Simulation summary

* BaCaSn (#186): r2SCAN mean Bader effective charge QB of Ba 1.12 e, mean Bader effective charge QB of Ca 1.29 e, mean Bader effective charge QB of Sn -2.41 e
* CsH₂PO₃ (#14): r2SCAN mean Bader effective charge QB of Cs 0.91 e, mean Bader effective charge QB of H 0.03 e, mean Bader effective charge QB of P 3.65 e, mean Bader effective charge QB of O -1.54 e
* Zn₂SnF₆ (#162): r2SCAN mean Bader effective charge QB of Zn 1.51 e, mean Bader effective charge QB of Sn 1.71 e, mean Bader effective charge QB of F -0.79 e
* Ag₂AuZn (#123): r2SCAN mean Bader effective charge QB of Ag 0.03 e, mean Bader effective charge QB of Au -0.53 e, mean Bader effective charge QB of Zn 0.48 e
* HfZr₃BN₃ (#221): r2SCAN mean Bader effective charge QB of Hf 2.13 e, mean Bader effective charge QB of Zr 1.87 e, mean Bader effective charge QB of B -1.90 e, mean Bader effective charge QB of N -1.94 e
* Cs₃KPo₂O₆ (#164): r²SCAN+rVV10 mean Bader effective charge QB of Cs 0.84 e, mean Bader effective charge QB of K 0.87 e, mean Bader effective charge QB of Po 1.93 e, mean Bader effective charge QB of O -1.21 e
* C₁₂H₈Br₂N₄Ni (#58): r²SCAN+rVV10 mean Bader effective charge QB of Ni 1.07 e, mean Bader effective charge QB of C 0.36 e, mean Bader effective charge QB of N -1.28 e, mean Bader effective charge QB of H 0.11 e, mean Bader effective charge QB of Br -0.58 e
* RhPt₁₄Sb (#65): r2SCAN mean Bader effective charge QB of Rh 0.10 e, mean Bader effective charge QB of Pt -0.08 e, mean Bader effective charge QB of Sb 1.04 e
* La₂Pd₁₂As₇ (#147): r2SCAN mean Bader effective charge QB of La 1.62 e, mean Bader effective charge QB of Pd -0.17 e, mean Bader effective charge QB of As -0.16 e
* MgGe₂VO₆ (#14): r²SCAN+U mean Bader effective charge QB of Mg 1.77 e, mean Bader effective charge QB of Ge 2.46 e, mean Bader effective charge QB of V 1.56 e, mean Bader effective charge QB of O -1.37 e
* NaAgNpBr₆ (#163): r²SCAN+U mean Bader effective charge QB of Na 0.88 e, mean Bader effective charge QB of Ag 0.60 e, mean Bader effective charge QB of Np 2.17 e, mean Bader effective charge QB of Br -0.61 e
* RaLaCuS₃ (#63): r²SCAN+rVV10 mean Bader effective charge QB of Ra 1.52 e, mean Bader effective charge QB of La 1.87 e, mean Bader effective charge QB of Cu 0.40 e, mean Bader effective charge QB of S -1.27 e
* HfIn (C2/m): r2SCAN mean Bader effective charge QB of Hf 0.70 e, mean Bader effective charge QB of In -0.70 e
* C₁₆H₁₈N₂Zn (#2): r²SCAN+rVV10 mean Bader effective charge QB of N -1.33 e, mean Bader effective charge QB of H 0.04 e, mean Bader effective charge QB of Zn 0.98 e, mean Bader effective charge QB of C 0.06 e
* GeOSe (#24): r2SCAN mean Bader effective charge QB of Ge 1.78 e, mean Bader effective charge QB of O -1.25 e, mean Bader effective charge QB of Se -0.52 e
* BaSrRu₂O₈ (#148): r2SCAN mean Bader effective charge QB of Ba 1.68 e, mean Bader effective charge QB of Sr 1.70 e, mean Bader effective charge QB of Ru 2.06 e, mean Bader effective charge QB of O -0.94 e
* Na₂PdIn₂O₆ (#12): r2SCAN mean Bader effective charge QB of Na 0.88 e, mean Bader effective charge QB of Pd 1.44 e, mean Bader effective charge QB of In 1.89 e, mean Bader effective charge QB of O -1.16 e
* C₁₃H₈BrClFNO (#2): r²SCAN+rVV10 mean Bader effective charge QB of C 0.18 e, mean Bader effective charge QB of H 0.15 e, mean Bader effective charge QB of O -1.21 e, mean Bader effective charge QB of N -1.34 e, mean Bader effective charge QB of Br -0.05 e, mean Bader effective charge QB of Cl -0.26 e
* Sc₂TaRu₃ (#65): r2SCAN mean Bader effective charge QB of Sc 1.52 e, mean Bader effective charge QB of Ta 1.24 e, mean Bader effective charge QB of Ru -1.42 e
* TiRh4Zn2Si (P4/mmm): r2SCAN mean Bader effective charge QB of Ti 1.54 e, mean Bader effective charge QB of Rh -0.77 e, mean Bader effective charge QB of Zn 0.41 e, mean Bader effective charge QB of Si 0.72 e
* Mg₂HfCo₉ (#166): r2SCAN mean Bader effective charge QB of Mg 1.58 e, mean Bader effective charge QB of Hf 1.66 e, mean Bader effective charge QB of Co -0.54 e
* half-Heusler HfRhSb: r2SCAN mean Bader effective charge QB of Hf 1.71 e, mean Bader effective charge QB of Rh -1.40 e, mean Bader effective charge QB of Sb -0.32 e
* TbPdGa (#62): r2SCAN mean Bader effective charge QB of Tb 1.56 e, mean Bader effective charge QB of Pd -1.31 e, mean Bader effective charge QB of Ga -0.25 e
* RbNa₂Si₁₇ (#227): r2SCAN mean Bader effective charge QB of Rb 0.80 e, mean Bader effective charge QB of Na 0.82 e, mean Bader effective charge QB of Si -0.14 e
* Ni₃Pd (#139): r2SCAN mean Bader effective charge QB of Ni 0.13 e, mean Bader effective charge QB of Pd -0.39 e
* FePd₂ (#139): r2SCAN mean Bader effective charge QB of Fe 0.68 e, mean Bader effective charge QB of Pd -0.34 e
* Cr₃MnAs₄ (#10): r2SCAN mean Bader effective charge QB of Cr 1.00 e, mean Bader effective charge QB of Mn 0.95 e, mean Bader effective charge QB of As -0.99 e
* NbV₅Ga₆ (#10): r2SCAN mean Bader effective charge QB of Nb 0.49 e, mean Bader effective charge QB of V 0.68 e, mean Bader effective charge QB of Ga -0.65 e
* CuZn₆Ga (#123): r2SCAN mean Bader effective charge QB of Cu -0.18 e, mean Bader effective charge QB of Zn 0.05 e, mean Bader effective charge QB of Ga -0.14 e
* NaScVBr6 (P-31c): r²SCAN+U+rVV10 mean Bader effective charge QB of Na 0.88 e, mean Bader effective charge QB of Sc 1.93 e, mean Bader effective charge QB of V 1.36 e, mean Bader effective charge QB of Br -0.70 e
* Pd₃BiP (#74): r2SCAN mean Bader effective charge QB of Pd -0.17 e, mean Bader effective charge QB of Bi 0.61 e, mean Bader effective charge QB of P -0.09 e
* Au₂ZnGa (#123): r2SCAN mean Bader effective charge QB of Au -0.59 e, mean Bader effective charge QB of Zn 0.62 e, mean Bader effective charge QB of Ga 0.55 e